Calculated properties

[r²SCAN+rVV10] MgPt3O8 (space group R-3m): reflectance dip wavelength = 620 nm, R at the reflectance dip = 16 %
[r²SCAN+rVV10] Rb4Ru2OCl10 (space group I4/mmm), 99Ru Mössbauer spectrum: isomer shift at Ru nuclei with respect to a metallic Ru absorber = -0.35 mm/s, Ru quadrupole coupling constant = 0.66 mm/s, Vzz(Ru) = 8.47 ×10²¹ V/m², (Vxx − Vyy)/Vzz at the Ru site = 0.00
[r2SCAN meta-GGA] TlCrTeO6 (space group P-31c): electron density-of-states effective mass = 0.31 m₀, conduction-band effective DOS at 300 K = 4.3e+18 cm^-3, energy of the next same-spin conduction band above the lowest conduction band = 1.45 eV, hole effective mass = 6.7 m₀, density-of-states mass md* for holes = 9.6 m₀, Nv at 300 K = 7.4e+20 cm^-3
[r2SCAN meta-GGA] Zr2TiIn (space group C2/m): 5p-projected electron count per In site in the occupied bands = 2.5, barycentre of the filled part of the In 5p band referenced to the Fermi energy = -2.21 eV
[r2SCAN meta-GGA] TaV4W3 (space group Pmmm): small-sphere absorption in water over the 400–700 nm range = 11 μm²/μm³, small-sphere absorption in water over the 700–1350 nm range = 5.3 μm²/μm³
[r2SCAN meta-GGA] La2MgAg (space group P4/mmm) (remark: metallic, and in good metals electrons carry most of the heat): Pugh's ratio B/G = 2.49, longitudinal speed of sound = 3.34 km s⁻¹, transverse speed of sound = 1.71 km s⁻¹, Debye sound velocity vD = 1.92 km s⁻¹, Debye temp. = 185 K, minimum lattice thermal conductivity κ_min = 0.39 W/mK
[r2SCAN meta-GGA] Hf2Fe3Ga4 (space group Fmmm): average Bader charge of Hf = 1.41 e, average Bader charge of Fe = -0.40 e, average Bader charge of Ga = -0.40 e
[r2SCAN meta-GGA] LiTlCdO3 (space group P21/m): volume per atom = 12.4 Å^3/atom